DFT results

crystal	symmetry	case	theory	result
Nb6C3N	R3	-	PBEsol+DMFT	maximum dynamically screened moment of a d shell in the paramagnetic state 0.088 μ_B; maximum short-time (τ = 0) d-shell moment 1.679 μ_B; quasiparticle mass enhancement 1.083
Ba2RuFeO6	Fm-3m	-1.5% [111] uniaxial strain	PBEsol+DMFT	maximum dynamically screened moment of a d shell in the paramagnetic state 4.620 μ_B; maximum short-time (τ = 0) d-shell moment 4.658 μ_B
La3TiAl2O9	P-3m1	-	PBEsol+DMFT	maximum dynamically screened moment of a d shell in the paramagnetic state 0.902 μ_B; maximum short-time (τ = 0) d-shell moment 1.361 μ_B
LiMnN	Pmn21	-	PBEsol+DMFT	maximum dynamically screened moment of a d shell in the paramagnetic state 1.230 μ_B; maximum short-time (τ = 0) d-shell moment 2.307 μ_B; quasiparticle mass enhancement 3.091
TiRu2Ni	P4/mmm	-	PBEsol+DMFT	maximum dynamically screened moment of a d shell in the paramagnetic state 0.141 μ_B; maximum short-time (τ = 0) d-shell moment 1.575 μ_B; quasiparticle mass enhancement 1.230
HfNbSnS6	P-31m	-	PBEsol+DMFT	maximum dynamically screened moment of a d shell in the paramagnetic state 0.308 μ_B; maximum short-time (τ = 0) d-shell moment 1.691 μ_B; quasiparticle mass enhancement 1.180
VFe2Pt2	C2/m	+2% [010] uniaxial strain	PBEsol+DMFT	maximum dynamically screened moment of a d shell in the paramagnetic state 1.742 μ_B; maximum short-time (τ = 0) d-shell moment 2.373 μ_B; quasiparticle mass enhancement 3.030
H2V2O5	C2/m	+1.2% biaxial strain in the (001) plane	PBEsol+DMFT	maximum dynamically screened moment of a d shell in the paramagnetic state 0.780 μ_B; maximum short-time (τ = 0) d-shell moment 1.585 μ_B; quasiparticle mass enhancement 2.532